the reaction Si2H6* → SiH3SiH2* + H* on Ru(0001) precovered with 11.8 Si per nm² (1.02 nm² cell) was studied in harmonic transition-state theory on r²SCAN+rVV10//rev-vdW-DF2 (remark: the same calculation in rev-vdW-DF2 missed its lab check on clean surfaces' barriers; the layer has a lower arrangement that the search missed), where its log10(kf/s⁻¹) at 200 °C equals 11.4, its log10(kf/s⁻¹) at 300 °C equals 11.5, its log10(kf/s⁻¹) at 400 °C equals 11.5 and its log10 of the reactive uptake coefficient per gas-surface collision at T = 300 °C equals -0.7.